{"compound": "Fe₅Al₄Si", "space_group": "P4/mmm", "method": "SevenNet-0 (machine-learned potential)", "Hill-averaged shear modulus G_H [GPa]": 66.99, "VRH Young's modulus [GPa]": 179.0, "elastic stiffness c11 [GPa]": 253.5, "elastic stiffness c12 [GPa]": 158.0, "elastic stiffness c13 [GPa]": 150.8, "elastic stiffness c33 [GPa]": 215.8}
{"compound": "Zr₃AuC", "space_group": "Cmcm", "method": "r²SCAN", "unit-cell edge length a [Å]": 3.396, "length of lattice vector b [Å]": 11.76, "c [Å]": 9.095}